Calculated properties

Crystal  System  Theory  Remark  Result
OH-terminated amorphous SiO2 (4.1 OH nm⁻²)  reaction RuCpEt(CO)2 → Ru(C5H5)Et(CO)* + CO (RuCpEt(CO)2 = dicarbonyl(cyclopentadienyl)(ethyl)ruthenium) at a full inhibitor layer of (dimethylamino)trimethylsilane (bound by SiMe3(NMe2) + H* → SiC3H9* + C2H7N; 2.8 per nm²), 1.45 nm² surface unit cell, gas-phase pressure of 10 Pa  transition-state theory on optB88-vdW//r²SCAN+rVV10  not checked against measurements; from a constrained structure, not a true saddle; one patch of a glass that a learned potential made; the final products' energy is unknown; the slab has a lower form; with estimated vibrations  log10 of the net rate per site in s⁻¹ at 150 °C, ignoring competing reactions -47.5; log10 of the net rate per site in s⁻¹ at 250 °C, ignoring competing reactions -38.6; log10 of the net rate per site in s⁻¹ at 350 °C, ignoring competing reactions -32.5
OH-terminated amorphous HfO2 (6.7 OH nm⁻²)  reaction GeH4 → GeH3* + H*, 1.19 nm² surface unit cell, gas-phase pressure of 10 Pa  transition-state theory on ωB97M-V//r²SCAN+rVV10  r2SCAN+rVV10 missed its lab check on sticking probabilities; one patch of a glass that a learned potential made; the product can fall back, so it assumes a further step that takes 1 s; the product is barely a minimum; with estimated vibrations  log10 of the net rate per site in s⁻¹ at 150 °C, ignoring competing reactions -24.6; log10 of the net rate per site in s⁻¹ at 250 °C, ignoring competing reactions -22.5; log10 of the net rate per site in s⁻¹ at 350 °C, ignoring competing reactions -21.1; log10 of the net rate per site in s⁻¹ at 450 °C, ignoring competing reactions -20.0
amorphous Si3N4 surface with 4.3 NH2 nm⁻² and 4.3 NH nm⁻²  reaction Mo(CO)6 → Mo(CO)5* + CO at a full inhibitor layer of acetylacetone (enol) (bound by Hacac + NH2* → C5H7O2* + NH3; 3.4 per nm²), 1.16 nm² surface unit cell, gas-phase pressure of 10 Pa  transition-state theory on ωB97M-V//r²SCAN+rVV10  not checked against measurements; from a constrained structure, not a true saddle; its edge-sharing tetrahedra may be unusually reactive; one patch of a glass that a learned potential made; the final products' energy is unknown; the slab has a lower form; with estimated vibrations  log10 of the net rate per site in s⁻¹ at 150 °C, ignoring competing reactions -66.5; log10 of the net rate per site in s⁻¹ at 250 °C, ignoring competing reactions -53.9; log10 of the net rate per site in s⁻¹ at 350 °C, ignoring competing reactions -45.3
OH-terminated amorphous Al2O3 (7.2 OH nm⁻²)  reaction O-H* + HfCp2Cl2 → O-Hf(C5H5)Cl2* + CpH (HfCp2Cl2 = dichlorobis(cyclopentadienyl)hafnium), 1.11 nm² surface unit cell, gas-phase pressure of 10 Pa  transition-state theory on optB88-vdW//r²SCAN+rVV10  r2SCAN+rVV10 missed its lab check on sticking probabilities; one patch of a glass that a learned potential made; the slab has a lower form; with estimated vibrations  log10 of the net rate per site in s⁻¹ at 150 °C, ignoring competing reactions 3.4; log10 of the net rate per site in s⁻¹ at 250 °C, ignoring competing reactions 3.7; log10 of the net rate per site in s⁻¹ at 350 °C, ignoring competing reactions 3.0; log10 of the net rate per site in s⁻¹ at 450 °C, ignoring competing reactions 2.3
bare Ru(0001)  reaction Hf(OtBu)4 → C16H35HfO4* + H* (by C-H scission; Hf(OtBu)4 = tetrakis(tert-butoxo)hafnium) at a full inhibitor layer of butylphosphonic acid (bound by BuPO3H2 → PC4H10O3* + ½ H2; 5.7 per nm²), less one molecule per cell,, 1.57 nm² cell, gas at 10 Pa  transition-state theory on r²SCAN+rVV10  not checked against measurements; from a constrained structure, not a true saddle; the final products' energy is unknown; the reference layer relaxed to a lower form; with estimated vibrations  log10 of the net rate per site in s⁻¹ at 150 °C, ignoring competing reactions -39.6; log10 of the net rate per site in s⁻¹ at 250 °C, ignoring competing reactions -33.1; log10 of the net rate per site in s⁻¹ at 350 °C, ignoring competing reactions -28.7
clean Mo(110)  reaction MoCl5 → MoCl4* + Cl* at a full inhibitor layer of butylphosphonic acid (bound by BuPO3H2 → PC4H10O3* + ½ H2; 5.9 per nm²), 1.54 nm² surface unit cell, gas-phase pressure of 10 Pa  transition-state theory on optB88-vdW//r²SCAN+rVV10  not checked against measurements; each molecule is taken to wait as the bound ion; from a constrained structure, not a true saddle; the adsorbed precursor is ionized, so this holds only at about one per cell; the final products' energy is unknown; with estimated vibrations  log10 of the net rate per site in s⁻¹ at 250 °C, ignoring competing reactions -66.5; log10 of the net rate per site in s⁻¹ at 400 °C, ignoring competing reactions -51.3; log10 of the net rate per site in s⁻¹ at 550 °C, ignoring competing reactions -42.1
clean W(110)  reaction Mo(CO)6 → Mo(CO)5* + CO* at a full inhibitor layer of acetylacetone (enol) (bound by Hacac → C5H7O2* + ½ H2; 2.7 per nm²), less one molecule per cell,, 1.48 nm² surface unit cell, gas-phase pressure of 10 Pa  transition-state theory on optB88-vdW//r²SCAN+rVV10  not checked against measurements; the product can fall back, so it assumes a further step that takes 1 s; with estimated vibrations  log10 of the net rate per site in s⁻¹ at 150 °C, ignoring competing reactions -5.0; log10 of the net rate per site in s⁻¹ at 250 °C, ignoring competing reactions -4.0; log10 of the net rate per site in s⁻¹ at 350 °C, ignoring competing reactions -3.4
amorphous WO3 with 4.1 OH per nm² (a model of tungsten's native oxide)  reaction O-H* + Ru(C6H6)(chd) → O-Ru(C6H6)(chd·H)* (Ru(C6H6)(chd) = (benzene)(1,3-cyclohexadiene)ruthenium), 1.46 nm² cell, gas at 10 Pa  transition-state theory on HSE06-D3(BJ)//r²SCAN+rVV10  r2SCAN+rVV10 missed its lab check on sticking probabilities; a lower path may exist; one patch of a glass that a learned potential made; the product can fall back, so it assumes a further step that takes 1 s; the saddle may be that of another motion  log10 of the net rate per site in s⁻¹ at 150 °C, ignoring competing reactions -2.0; log10 of the net rate per site in s⁻¹ at 250 °C, ignoring competing reactions -4.6; log10 of the net rate per site in s⁻¹ at 350 °C, ignoring competing reactions -6.3; log10 of the net rate per site in s⁻¹ at 450 °C, ignoring competing reactions -7.6
OH-terminated amorphous TiO2 (4.1 OH nm⁻²)  reaction MoCl5 → MoCl4* + Cl* at a full inhibitor layer of acetylacetone (enol) (bound by Hacac + OH* → C5H7O2* + H2O; 2.0 per nm²), less one molecule per cell,, 1.46 nm² surface unit cell, gas-phase pressure of 10 Pa  transition-state theory on r²SCAN+rVV10  not checked against measurements; from a constrained structure, not a true saddle; one patch of a glass that a learned potential made; the product can fall back, so it assumes a further step that takes 1 s; the true top may be higher; with estimated vibrations  log10 of the net rate per site in s⁻¹ at 250 °C, ignoring competing reactions -1.6; log10 of the net rate per site in s⁻¹ at 400 °C, ignoring competing reactions -4.4; log10 of the net rate per site in s⁻¹ at 550 °C, ignoring competing reactions -6.1
OH-terminated amorphous Ta2O5 (4.7 OH nm⁻²)  reaction O-H* + HfCl4 → O-HfCl3* + HCl at a full inhibitor layer of trimethoxy(propyl)silane (bound by Si(nPr)(OMe)3 + H* → SiC5H13O2* + CH4O; 1.6 per nm²), 1.27 nm² surface unit cell, gas-phase pressure of 10 Pa  transition-state theory on ωB97M-V//r²SCAN+rVV10  not checked against measurements; one patch of a glass that a learned potential made; the slab has a lower form; with estimated vibrations  log10 of the net rate per site in s⁻¹ at 150 °C, ignoring competing reactions 4.0; log10 of the net rate per site in s⁻¹ at 250 °C, ignoring competing reactions 4.1; log10 of the net rate per site in s⁻¹ at 350 °C, ignoring competing reactions 4.1
clean Co(0001)  reaction [C6H17N2Si]* + HfCl4 → Cl* + [C6H17N2Si]HfCl3* at a full inhibitor layer of bis(dimethylamino)dimethylsilane (bound by SiMe2(NMe2)2 → SiC6H17N2* + ½ H2; 0.7 per nm²), 1.47 nm² surface unit cell, gas-phase pressure of 10 Pa  transition-state theory on r²SCAN+rVV10  not checked against measurements; from a constrained structure, not a true saddle; other bonds change too; the product can fall back, so it assumes a further step that takes 1 s; with estimated vibrations  log10 of the net rate per site in s⁻¹ at 150 °C, ignoring competing reactions -9.0; log10 of the net rate per site in s⁻¹ at 250 °C, ignoring competing reactions -6.2; log10 of the net rate per site in s⁻¹ at 350 °C, ignoring competing reactions -5.0
native cobalt oxide, modelled as wurtzite CoO(0001) with 5.7 bridging OH/nm²  reaction [C5H7O2]* + Ru(tmm)(CO)3 → [C5H7O2]Ru(tmm)(CO)2* + CO (Ru(tmm)(CO)3 = tricarbonyl(trimethylenemethane)ruthenium) at a full inhibitor layer of acetylacetone (enol) (bound by Hacac + OH* → C5H7O2* + H2O; 2.8 per nm²), less one molecule per cell,, 1.40 nm² surface unit cell, gas-phase pressure of 10 Pa  transition-state theory on r²SCAN+rVV10  not checked against measurements; a higher saddle may lie on the way; other bonds change too; with estimated vibrations  log10 of the net rate per site in s⁻¹ at 150 °C, ignoring competing reactions -26.2; log10 of the net rate per site in s⁻¹ at 250 °C, ignoring competing reactions -21.4; log10 of the net rate per site in s⁻¹ at 350 °C, ignoring competing reactions -18.1
OH-covered Cu2O(100) (5.6 bridging OH per nm²), a model for native Cu oxide  reaction O-H* + Hf(MeCp)2Me(OMe) → O-Hf(MeCp)2(OMe)* + CH4 (Hf(MeCp)2Me(OMe) = methoxo(methyl)bis(methylcyclopentadienyl)hafnium), 1.43 nm² surface unit cell, gas-phase pressure of 10 Pa  transition-state theory on optB88-vdW//r²SCAN+rVV10  r2SCAN+rVV10 missed its lab check on sticking probabilities; with estimated vibrations  log10 of the net rate per site in s⁻¹ at 150 °C, ignoring competing reactions -0.4; log10 of the net rate per site in s⁻¹ at 250 °C, ignoring competing reactions -1.0; log10 of the net rate per site in s⁻¹ at 350 °C, ignoring competing reactions -1.4; log10 of the net rate per site in s⁻¹ at 450 °C, ignoring competing reactions -1.7
TiN(100) (clean surface)  reaction ethanedithiol → C2H5S2* + H* (by S-H scission, on the surface's metal atoms; ethanedithiol = 1,2-ethanedithiol), 1.16 nm² surface unit cell, gas-phase pressure of 10 Pa  transition-state theory on optB88-vdW//r²SCAN+rVV10  r2SCAN+rVV10 missed its lab check on sticking probabilities; a structure isn't fully relaxed; assumes that the H is carried off; its electronic state is in doubt; with estimated vibrations  log10 of the net rate per site in s⁻¹ at 150 °C, ignoring competing reactions 4.4; log10 of the net rate per site in s⁻¹ at 250 °C, ignoring competing reactions 4.3; log10 of the net rate per site in s⁻¹ at 350 °C, ignoring competing reactions 4.0; log10 of the net rate per site in s⁻¹ at 450 °C, ignoring competing reactions 3.5
clean Cu(111)  reaction Ti(NMe2)4 → C8H23N4Ti* + H* (by C-H scission; Ti(NMe2)4 = tetrakis(dimethylamido)titanium), 0.88 nm² surface unit cell, gas-phase pressure of 10 Pa  transition-state theory on r²SCAN+rVV10  this method missed its lab check on sticking probabilities; assumes that the H is carried off; crowded by its periodic images; with estimated vibrations  log10 of the net rate per site in s⁻¹ at 150 °C, ignoring competing reactions 3.4; log10 of the net rate per site in s⁻¹ at 250 °C, ignoring competing reactions 2.2; log10 of the net rate per site in s⁻¹ at 350 °C, ignoring competing reactions 1.2; log10 of the net rate per site in s⁻¹ at 450 °C, ignoring competing reactions 0.6
AlN(0001) with every outermost Al atom capped, 75% by NH2 and 25% by NH3  reaction N-H* + Ru(dmbd)(CO)3 → N-Ru(CO)3(dmbd·H)* (Ru(dmbd)(CO)3 = tricarbonyl(2,3-dimethylbutadiene)ruthenium), 1.00 nm² surface unit cell, gas-phase pressure of 10 Pa  transition-state theory on r²SCAN+rVV10  this method missed its lab check on sticking probabilities; includes a surface proton's move; the polar slab has an unscreened field; the product can fall back, so it assumes a further step that takes 1 s; with estimated vibrations  log10 of the net rate per site in s⁻¹ at 150 °C, ignoring competing reactions -34.4; log10 of the net rate per site in s⁻¹ at 250 °C, ignoring competing reactions -30.3; log10 of the net rate per site in s⁻¹ at 350 °C, ignoring competing reactions -27.5; log10 of the net rate per site in s⁻¹ at 450 °C, ignoring competing reactions -25.5